[PBEsol+DMFT at 600 K with J = 0.38 eV, paramagnetic] SrTcO3 (space group Pm-3m), j: 0.38, double counting: following, bands: pbesol, kelvin: 600: PM-state E_gap (DMFT) = 0.0 eV, largest persistent on-site moment along one axis in the paramagnetic DMFT solution = 1.12 Bohr magnetons, largest single-axis instantaneous local moment from dynamical mean-field theory = 1.95 Bohr magnetons
[PBEsol] FeCoSi (space group Pnma): bulk modulus B_0 = 240 GPa